Rb2SnBr4 [Cmmm]
functional: r2SCAN+rVV10
mean Bader basin volume (Rb): 29.0 Å³
mean Bader basin volume (Sn): 24.2 Å³
mean Bader basin volume (Br): 42.7 Å³

Na5Al(PO4)2F2 [P-3]
functional: r2SCAN meta-GGA
mean Bader basin volume (Na): 8.3 Å³
mean Bader basin volume (Al): 3.1 Å³
mean Bader basin volume (P): 2.8 Å³
mean Bader basin volume (O): 16.1 Å³
mean Bader basin volume (F): 13.8 Å³

C<sub>2</sub>GdNi [Amm2]
functional: r2SCAN meta-GGA
mean Bader basin volume (Gd): 15.6 Å³
mean Bader basin volume (Ni): 12.6 Å³
mean Bader basin volume (C): 10.8 Å³

CaGeN<sub>2</sub> [Pna2<sub>1</sub>]
functional: r2SCAN meta-GGA
mean Bader basin volume (Ca): 12.6 Å³
mean Bader basin volume (Ge): 9.2 Å³
mean Bader basin volume (N): 16.2 Å³

AuGaSe<sub>2</sub> [I-42m]
functional: r2SCAN+rVV10
mean Bader basin volume (Au): 27.7 Å³
mean Bader basin volume (Ga): 14.3 Å³
mean Bader basin volume (Se): 30.6 Å³

Mn3O2F4 [P21/c]
functional: r2SCAN+U
mean Bader basin volume (Mn): 8.7 Å³
mean Bader basin volume (O): 13.7 Å³
mean Bader basin volume (F): 12.6 Å³

OsSi<sub>3</sub>Th [I4mm]
functional: r2SCAN meta-GGA
mean Bader basin volume (Th): 21.0 Å³
mean Bader basin volume (Os): 23.8 Å³
mean Bader basin volume (Si): 14.9 Å³

KInBr4 [Pnna]
functional: r2SCAN+rVV10
mean Bader basin volume (K): 21.7 Å³
mean Bader basin volume (In): 18.5 Å³
mean Bader basin volume (Br): 41.3 Å³

AlTi<sub>2</sub>Zr [P4/mmm]
functional: r2SCAN meta-GGA
mean Bader basin volume (Zr): 19.2 Å³
mean Bader basin volume (Ti): 15.2 Å³
mean Bader basin volume (Al): 23.4 Å³

Ti9Zn2Ga [P4/mmm]
functional: r2SCAN meta-GGA
mean Bader basin volume (Ti): 14.2 Å³
mean Bader basin volume (Zn): 21.6 Å³
mean Bader basin volume (Ga): 22.9 Å³

O<sub>9</sub>P<sub>3</sub>Y [Cc]
functional: r2SCAN meta-GGA
mean Bader basin volume (Y): 12.8 Å³
mean Bader basin volume (P): 2.8 Å³
mean Bader basin volume (O): 17.8 Å³

Ga<sub>4</sub>PdRh<sub>2</sub>Sr [R-3m]
functional: r2SCAN meta-GGA
mean Bader basin volume (Sr): 20.4 Å³
mean Bader basin volume (Rh): 20.7 Å³
mean Bader basin volume (Pd): 15.7 Å³
mean Bader basin volume (Ga): 16.8 Å³

BHf<sub>6</sub>P<sub>2</sub> [P-62m]
functional: r2SCAN meta-GGA
mean Bader basin volume (Hf): 16.0 Å³
mean Bader basin volume (B): 15.0 Å³
mean Bader basin volume (P): 21.7 Å³

C<sub>4</sub>H<sub>7</sub>Al<sub>3</sub>FN<sub>2</sub>O<sub>12</sub>P<sub>3</sub> [P-1]
functional: r2SCAN+rVV10
mean Bader basin volume (Al): 3.4 Å³
mean Bader basin volume (C): 10.6 Å³
mean Bader basin volume (P): 2.7 Å³
mean Bader basin volume (O): 17.7 Å³
mean Bader basin volume (N): 13.3 Å³
mean Bader basin volume (H): 5.7 Å³

Br<sub>6</sub>LiTcTl [P-31c]
functional: r2SCAN+rVV10
mean Bader basin volume (Li): 3.8 Å³
mean Bader basin volume (Tl): 31.8 Å³
mean Bader basin volume (Tc): 13.9 Å³
mean Bader basin volume (Br): 37.0 Å³

Al<sub>2</sub>Ca<sub>3</sub>Ge<sub>2</sub> [C2/m]
functional: r2SCAN meta-GGA
mean Bader basin volume (Ca): 15.5 Å³
mean Bader basin volume (Al): 25.5 Å³
mean Bader basin volume (Ge): 39.0 Å³

ScRu4Sn6 [I-42m]
functional: r2SCAN meta-GGA
mean Bader basin volume (Sc): 13.6 Å³
mean Bader basin volume (Ru): 20.1 Å³
mean Bader basin volume (Sn): 22.2 Å³

CNSbTi<sub>3</sub> [P-3m1]
functional: r2SCAN meta-GGA
mean Bader basin volume (Ti): 9.1 Å³
mean Bader basin volume (C): 13.4 Å³
mean Bader basin volume (Sb): 25.2 Å³
mean Bader basin volume (N): 12.1 Å³

PdAu14Sn [Amm2]
functional: r2SCAN meta-GGA
mean Bader basin volume (Pd): 16.2 Å³
mean Bader basin volume (Au): 17.8 Å³
mean Bader basin volume (Sn): 16.3 Å³

AlGe<sub>2</sub>NaO<sub>6</sub> [C2/c]
functional: r2SCAN meta-GGA
mean Bader basin volume (Na): 8.2 Å³
mean Bader basin volume (Al): 3.6 Å³
mean Bader basin volume (Ge): 7.7 Å³
mean Bader basin volume (O): 17.1 Å³

Mn2NiCuSb2 [R3m]
functional: r2SCAN meta-GGA
mean Bader basin volume (Mn): 13.3 Å³
mean Bader basin volume (Ni): 14.6 Å³
mean Bader basin volume (Cu): 14.9 Å³
mean Bader basin volume (Sb): 25.7 Å³

Ba<sub>3</sub>S<sub>4</sub>Sr [P4/mmm]
functional: r2SCAN+rVV10
mean Bader basin volume (Ba): 27.2 Å³
mean Bader basin volume (Sr): 20.4 Å³
mean Bader basin volume (S): 37.3 Å³

Si<sub>2</sub>V<sub>3</sub> [P4/mbm]
functional: r2SCAN meta-GGA
mean Bader basin volume (V): 11.0 Å³
mean Bader basin volume (Si): 16.1 Å³

WPt3 [Pmmn]
functional: r2SCAN meta-GGA
mean Bader basin volume (W): 12.6 Å³
mean Bader basin volume (Pt): 16.1 Å³

Ca<sub>2</sub>SnZn [Amm2]
functional: r2SCAN meta-GGA
mean Bader basin volume (Ca): 16.7 Å³
mean Bader basin volume (Zn): 35.6 Å³
mean Bader basin volume (Sn): 45.6 Å³

Al<sub>2</sub>FeY [Cmcm]
functional: r2SCAN meta-GGA
mean Bader basin volume (Y): 16.1 Å³
mean Bader basin volume (Fe): 25.8 Å³
mean Bader basin volume (Al): 15.9 Å³

C<sub>3</sub>N<sub>6</sub>Y<sub>2</sub> [C2/m]
functional: r2SCAN meta-GGA
mean Bader basin volume (Y): 13.2 Å³
mean Bader basin volume (C): 5.8 Å³
mean Bader basin volume (N): 16.1 Å³

C<sub>30</sub>H<sub>32</sub>N<sub>6</sub>NiO<sub>4</sub>P<sub>2</sub>S<sub>4</sub> [P-1]
functional: r2SCAN+rVV10
mean Bader basin volume (S): 30.8 Å³

Au<sub>3</sub>Ca<sub>4</sub> [R-3m]
functional: r2SCAN meta-GGA
mean Bader basin volume (Ca): 15.6 Å³
mean Bader basin volume (Au): 41.2 Å³

BaMoO4 [P21/m]
functional: r2SCAN meta-GGA
mean Bader basin volume (Ba): 24.9 Å³
mean Bader basin volume (Mo): 10.5 Å³
mean Bader basin volume (O): 16.9 Å³

LaBi4Fe5O15 [P1]
functional: r2SCAN+U
mean Bader basin volume (La): 17.9 Å³
mean Bader basin volume (Bi): 17.6 Å³
mean Bader basin volume (Fe): 7.6 Å³
mean Bader basin volume (O): 12.3 Å³

Bi<sub>3</sub>Pd<sub>12</sub>Sb [P4/mmm]
functional: r2SCAN meta-GGA
mean Bader basin volume (Pd): 16.5 Å³
mean Bader basin volume (Bi): 19.0 Å³
mean Bader basin volume (Sb): 17.3 Å³